Computed values

Crystal	Symmetry	Functional	Enthalpy of formation [eV/atom]	experimental value
C10H12Cl2O4	P21/c	r2SCAN+rVV10	-0.36	-
Li7AsN4	P42/nmc	r²SCAN	-0.61	-
Hf3Te4S2	P3m1	r2SCAN+rVV10	-1.23	-
CoMnAs	P-62m	r²SCAN	-0.28	-
SnScAuS3	Pnma	r²SCAN	-1.09	-
Cu3Si (tricopper silicide)	Pm-3n	r²SCAN	0.00	Cu3Si (phase not stated): formation enthalpy = -13.6 kJ/mol
NbRhTe4	Pmn21	r2SCAN+rVV10	-0.52	-
C16H22N2	P-1	r2SCAN+rVV10	-0.11	-
CoSc3Sb2	Pnma	r²SCAN	-0.81	-
GeRuS	Pmn21	r²SCAN	-0.48	-
Li4Mn3Sn5O16	Cm	r2SCAN+U	-2.04	-
AgTeSe2	P4/mmm	r2SCAN+rVV10	-0.04	-
ZnBaOTe	Cmcm	r2SCAN+rVV10	-1.82	-
La3Zn4In7	C2/m	r²SCAN	-0.49	-
PtMn4Ta	F-43m	r²SCAN	-0.14	-
BaSr4Al5Sn	P-6m2	r²SCAN	-0.40	-
WVTi2	F-43m	r²SCAN	0.03	-
C17H15IO2S	P-1	r2SCAN+rVV10	-0.08	-
HfMnCo	Imma	r²SCAN	-0.29	-
GeRuSe	Pmn21	r²SCAN	-0.37	-
Zn2CuRh	Fm-3m	r²SCAN	-0.31	-
GaFe14Ti	Cmmm	r²SCAN	-0.07	-
SrCuBiSb	P4/nmm	r2SCAN+rVV10	-0.57	-
UTlH2Br8	P-1	r2SCAN+rVV10	-0.96	-